A 2D slab of 4H-CdI2 (3 layers thick) was studied in PBE+D3(BJ), where its conduction band minimum below the vacuum level equals 3.98 eV.
Within DFT (PBE), the (11-20) facet of GaAl4As5 (#160) (film 6.1 angstroms in thickness) is found to have a conduction band minimum below the vacuum level of 4.95 eV.
The (110) facet of cubic InP (#216) (film 12.6 angstroms in thickness) was studied in DFT-LDA, where its conduction band minimum below the vacuum level equals 4.52 eV. In the lab, the (110) surface of InP (F-43m) shows an electron affinity of 4.38 eV (single crystal, (110) face, photoelectric threshold minus gap).
Within HSE06 hybrid DFT, the (010) facet of alpha-SnS (film 8.1 angstroms in thickness) is found to have a conduction band minimum below the vacuum level of 3.84 eV. When SnS (Pnma) is measured, the electron affinity is 3.65 eV (single crystal, 300 K, XPS and IPES).
Within DFT (PBE), the (11-20) facet of Hg5S3Te2 (#160) (film 6.6 angstroms in thickness) is found to have a conduction band minimum below the vacuum level of 4.48 eV.
Within HSE06@PBE, a 2D slab of Sb2Se3 (#62) (number of layers: 1) is found to have a conduction band minimum below the vacuum level of 4.15 eV. In experiments on Sb2Se3 (Pnma), the electron affinity is 4.15 eV.
A sheet of rhombohedral Bi2Se3 (R-3m) (3 layers) was studied in r2SCAN+rVV10, where its conduction band minimum below the vacuum level equals 5.11 eV.
A 2D slab of PbO (#129) (4 layers thick) was studied in r2SCAN meta-GGA, where its conduction band minimum below the vacuum level equals 2.49 eV.
Within HSE06@PBE, a 2D slab of BiSb3Se4Te2 (#6) (number of layers: 1) is found to have a conduction band minimum below the vacuum level of 4.48 eV.
The (010) facet of In2GaAs3 (#9) (film 12.6 angstroms in thickness) was studied in DFT (PBEsol), where its conduction band minimum below the vacuum level equals 4.23 eV.
The (001) facet of TiSiO4 (#4) (film 4.8 angstroms in thickness) was studied in r2SCAN meta-GGA, where its conduction band minimum below the vacuum level equals 5.23 eV.
The (010) facet of Pb3Se2Te (#11) (film 4.4 angstroms in thickness) was studied in DFT (PBEsol), where its conduction band minimum below the vacuum level equals 3.44 eV.
Within r2SCAN+rVV10, a 2D slab of SnBiSbTe4 (#160) (2 layers thick) (remark: doubtful) is found to have a conduction band minimum below the vacuum level of 4.38 eV.
The (110) facet of zinc blende SnGe (H-passivated thin film, t = 6.5 Å) was studied in DFT (PBEsol), where its conduction band minimum below the vacuum level equals 3.67 eV.
The (111) facet of cuprite Cu2O (film 9.8 angstroms in thickness) was studied in DFT-LDA, where its conduction band minimum below the vacuum level equals 4.72 eV. In experiments on Cu2O (Pn-3m), the electron affinity is 3.1 eV (approximate value).
The (10-10) facet of cinnabar-type HgSe (#152) (film 9.8 angstroms in thickness) was studied in r2SCAN meta-GGA, where its conduction band minimum below the vacuum level equals 4.56 eV.
Within r2SCAN meta-GGA, the (100) surface of AuPS4 (I-4) (16.4 Å film) is found to have a conduction band minimum below the vacuum level of 5.57 eV.
A (001)-oriented slab of SnO2 (roughly 8 Å in thickness, outermost Sn sites occupied by Hf) was studied in DFT (PBEsol), where its conduction band minimum below the vacuum level equals 3.45 eV.
Within DFT (PBE), the (11-20) facet of Hg2STe (#160) (film 4.4 angstroms in thickness) is found to have a conduction band minimum below the vacuum level of 3.94 eV.
Within DFT-LDA, a 2D slab of Ge4Se3Te (#36) (2 layers thick) (remark: doubtful) is found to have a conduction band minimum below the vacuum level of 3.91 eV.
The (10-10) facet of wurtzite InN (#186) (film 12.3 angstroms in thickness) was studied in DFT (PBEsol), where its conduction band minimum below the vacuum level equals 4.96 eV. In the lab, InN (P63mc) shows an electron affinity of 5.8 eV (approximate value).
Within DFT-LDA, a 2D slab of Hf4ZrSe10 (#12) (number of layers: 1) is found to have a conduction band minimum below the vacuum level of 5.35 eV.
The (11-20) facet of ScCuS2 (#156) (film 9.3 angstroms in thickness) was studied in HSEsol, where its conduction band minimum below the vacuum level equals 3.53 eV.
Within optB88-vdW, a 2D slab of P-Cu2WS4 (number of layers: 1) is found to have a conduction band minimum below the vacuum level of 4.31 eV.